Formula & Space group & System & Functional & Result \\
\hline
CdInGaSe$_4$ & I-4, no. 82 & - & r2SCAN+rVV10 & theoretical Kane energy of the transition across the least direct gap 5.01 eV; theoretical height of the onset of absorption above the band gap 0.10 eV \\
KPdSn & P2$_1$/m, no. 11 & - & DFT (r2SCAN) & density 4.94 g/cm³; energy above competing phases -27 meV/atom; cohesive energy 3.18 eV/atom; states at Fermi level 0.21 per eV per atom \\
KGa$_2$I$_3$Br$_4$ & P1, no. 1 & gap: HSE06, wavelength: 589, thickness: 500 & r2SCAN+rVV10 with independent particles and HSE06's gap & spread of the onset of absorption between polarisations 0.12 eV; absorption coefficient at 589 nm 0.00 per μm; limiting solar efficiency of a film 500 nm thick 0.0 %; electronic permittivity by independent particles 3.70; Abbe number 21.1 \\
Sc$_5$Tl$_3$ & P6$_3$/mcm, no. 193 & - & DFT (r2SCAN) & formation energy -0.37 eV/atom \\